We ran DFT (LDA) on CoRuCuAl2 (space group P4mm) (+3.6% shear strain between [001] and [100]) and found that its electronic DOS in a window of about ±0.2 eV centered on the Fermi energy is 0.709 states/eV per atom.

When Sr2AuAl (space group #160) is calculated with DFT-PBEsol, the electronic DOS in a window of about ±0.2 eV centered on the Fermi energy is 0.839 states/eV per atom and the average electron speed at the Fermi level is 3.661 10⁵ m/s.

We ran DFT-r2SCAN on NiCu6 (space group #12) and found that its electronic DOS in a window of about ±0.2 eV centered on the Fermi energy is 0.414 states/eV per atom.

When D019 MoIr3 is calculated with DFT-HSE06 (remark: doubtful), the electronic DOS in a window of about ±0.2 eV centered on the Fermi energy is 0.482 states/eV per atom.